Simulation summary

At the r2SCAN meta-GGA level, orthorhombic copper indium antimonide Cu2InSb in #26 (remark: doubtful: it relaxed to a cell whose proportions differ from the given one's by over 8%) shows an atomic volume of 19.2 A^3/atom. According to EAM (force field), the (1 0 0) surface plane of orthorhombic trititanium aluminide in #59 (9.2 Å thick) has a γ_surf of 1.23 J m⁻². According to r2SCAN+D3(BJ), tin incorporated on the phosphorus sublattice (site 5 of 5) in monoclinic Ga5InP5As in #8 (substituted fraction x = 1/15) has a substitutional energy of 1.80 eV. At the r2SCAN meta-GGA level, Sr2ScPt4Zn3 in C222 shows a DOS near EF (about ±0.4 eV) of 0.412 states/eV per atom. At the DFT (PBEsol) level, silicon incorporated on the germanium sublattice in FeB-type zirconium monogermanide (substituted fraction x = 1/16) shows a substitutional energy of -0.20 eV. At the r2SCAN meta-GGA level, arsenic incorporated on the nitrogen sublattice (site 3 of 4) in monoclinic GaIn5N4Sb2 in #8 (with 25% arsenic) shows a DOS near EF (about ±0.4 eV) of 0.141 states/eV per atom. At the rVV10 level, a sheet of SiBiTe3 in R-3 (1 layer) shows an energy of cleavage of 0.36 J m⁻². At the r2SCAN meta-GGA level, tetragonal Fe-Co-Pt-Ni compound Fe5Co2Pt2Ni in #99 shows a length of lattice vector a of 2.765 angstrom, a c of 16.33 angstrom, a density of 11.25 g/cm3, an average nearest-neighbor distance ⟨dNN⟩ of 2.521 angstrom and a smallest interatomic separation of 2.430 angstrom. At the SevenNet-0 (machine-learned potential) level, SrCoSi in P4/nmm (remark: doubtful: it relaxed to a cell whose proportions differ from the given one's by over 8%) shows a ΔEf of -0.47 eV per atom. At the HLE16 level, the (0 1 0) surface plane of monoclinic ZnCd3S3Se in #8 (8.1 Å thick) shows a CBM depth below vacuum of 4.52 eV. According to r2SCAN+SOC, orthorhombic indium palladium bismuth antimonide InPd4BiSb2 in #44 (remark: doubtful: it includes the strain energy of another functional's geometry) has a ΔEf of -0.41 eV per atom. According to MACE-MPA-0 (machine-learned potential), tetragonal neodymium ruthenium germanide NdRu2Ge2 in #139 has a ΔEf of -0.67 eV per atom. According to DFT (PBEsol), monoclinic ZnCd4SeTe4 in #8 has a length of lattice vector a of 7.745 angstrom, a cell length b of 4.471 angstrom and a c of 18.49 angstrom. At the r2SCAN-L level, niobium incorporated on the scandium sublattice in cubic scandium(III) nitride (substituted fraction x = 1/16) shows a substitutional energy of 1.22 eV. According to HSE06 hybrid DFT, Hg substituting for Cd in NaCdSb in P4/nmm (1 in 8) has a theoretical largest gap near EF of 0.257 eV and a theoretical energy separation between the highest filled and lowest empty states of 0.257 eV. At the HSE06 hybrid DFT level, tetragonal barium lead copper oxide BaPbCu4O4 in #119 shows a theoretical band gap of 2.50 eV. At the HSE12s+SOC level, hexagonal lutetium platinum phosphide LuPtP in #187 shows a theoretical band gap of 0.00 eV. At the DFT-LDA level, sulfur incorporated on the selenium sublattice (6-fold site) in rhombohedral dibismuth triselenide (substituted fraction x = 1/21) (remark: doubtful: it includes the strain energy of another functional's geometry) shows a substitutional energy of -0.23 eV. According to r2SCAN meta-GGA, mercury incorporated on the silver sublattice in monoclinic silver manganese bromide AgMnBr3 in #12 (with 16.7% mercury) has a theoretical largest gap near EF of 1.089 eV and a theoretical energy separation between the highest filled and lowest empty states of 0.417 eV. According to HSE06 hybrid DFT, a (100)-oriented film of Y-Ti-Ir compound YTi2Ir2 (film thickness ~8 Å, plane indexed on the ordered lattice, Rh replacing the outermost Ir atoms) has a DOS near EF (about ±0.2 eV) of 0.502 states/eV per atom, a near-EF spin polarization of 19.81 % and a maximum spin magnetic moment on a single atom of 0.773 μB. At the PET-OMat-S (machine-learned potential) level, rhombohedral Ca-In compound Ca4In3 in #148 shows an elastic stiffness constant C44 of 14.24 GPa, a Poisson's ratio νH in the Hill approximation of 0.302, a vL (polycrystal) of 3.559 km s⁻¹, a transverse acoustic velocity vT in polycrystalline form of 1.895 km s⁻¹ and a Debye temperature from elastic constants of 202.7 K. According to DFT (PBEsol), phosphorus incorporated on the selenium sublattice (site 3 of 6) in monoclinic hafnium selenide Hf2Se3 in #9 (substituted fraction x = 1/24) has a DOS near EF (about ±0.4 eV) of 0.420 states/eV per atom. At the DFT (PBEsol) level, a (100)-oriented film of Ca-Zn-Al compound CaZn2Al2 (film thickness ~8 Å) (remark: doubtful) shows an electron work function of 3.95 eV. According to HSE06 hybrid DFT, sulfur incorporated on the selenium sublattice (site 2 of 2) in orthorhombic La4SbSe3 in #47 (substituted fraction x = 1/12) has a substitutional energy of -0.12 eV. According to r2SCAN meta-GGA, Pt7Ni2 in P-31m has a length of lattice vector a of 4.769 angstrom, a c of 6.654 angstrom, a density of 18.79 g/cm3, an average nearest-neighbor distance ⟨dNN⟩ of 2.662 angstrom and a smallest interatomic separation of 2.659 angstrom. According to rVV10, TaSe2 in Cmce has a DOS near EF (about ±0.4 eV) of 0.690 states/eV per atom. At the HSE06 hybrid DFT level, sulfur incorporated on the boron sublattice in tetragonal dichromium boride (substituted fraction x = 1/8) shows a DOS near EF (about ±0.4 eV) of 0.510 states/eV per atom. At the r2SCAN meta-GGA level, a neutral scandium antisite on the lanthanum site in cubic lanthanum scandium oxide LaSc2O4 in #227 (calculated in a cell of 56 atoms) shows a DOS near EF (about ±0.4 eV) of 0.418 states/eV per atom. According to vdW-DF2, the (11-20) surface plane of trigonal magnesium cadmium zinc telluride MgCdZn2Te4 in #156 (11.0 Å thick) has an ionization potential (IP) of 5.69 eV. According to r2SCAN meta-GGA, tetragonal Ru-Co-Al compound RuCo2Al3 in #123 has a length of lattice vector a of 2.889 angstrom and a c of 8.627 angstrom. At the r2SCAN meta-GGA level, a neutral Sc-on-Au antisite in Sc2PdAu in P4/mmm (32-atom cell) shows a mean outward relaxation of the nearest neighbours around the defect of 0.110 angstrom and a max. displacement of host atoms of 0.240 angstrom. At the HISS level, the (1 0 0) surface plane of tetragonal Rb-Mg-Bi compound RbMgBi in #129 (7.4 Å thick) shows a theoretical minimum direct band gap of 0.997 eV.